First-principles data

| Crystal | System | Functional | Remark | Fermi-contact hyperfine coupling a for silicon-29 [MHz] | Axial component b of the ²⁹Si hyperfine tensor (A∥ = a + 2b) [MHz] |
|---|---|---|---|---|---|
| 4H-CSi | Si-O pair (Si_C–O_i), 4H polytype, charge -1, spin 1/2, on the hexagonal site of C, about Cs symmetry, nucleus: Si with 3 C at 1.86 to 1.89 Å and 1 Si at 2.22 Å, 2.22 Å from the atom with the most spin | PBEsol on HSE06 geometries | this charge is never the stable one; the isotropic part lacks core polarization | -156 | -26.7 |
| diamond cubic Si | pair made of substitutional Au and the vanadium interstitial, charge 0, spin 1, about C3v symmetry, nucleus: Si with 3 Si at 2.34 to 2.41 Å, 1 Au at 2.44 Å and 1 V at 2.74 Å, 2.74 Å from the atom with the most spin, mean of 3 alike | r2SCAN on HSE06 geometries | the isotropic part lacks core polarization | 28.5 | 3.92 |
| sinoite (N2OSi2) | Si-site Ni, charge 0, spin 2, about C1 symmetry, nucleus: Si with 1 O at 1.61 Å and 3 N at 1.71 to 1.75 Å, 3.09 Å from the atom with the most spin | PBEsol on HSE06 geometries | the isotropic part lacks core polarization | 2.63 | -0.40 |
| beta-N4Si3 | Mg-Si pair (Mg_Si–Si_N), charge -2, spin 1/2, on the N site with 3 Si at a mean 1.74 Å, about Cs symmetry, nucleus: Si with 4 N at 1.75 to 1.76 Å, 2.83 Å from the atom with the most spin | DD-PBE0 on HSE06 geometries | the isotropic part lacks core polarization | 10.4 | -1.29 |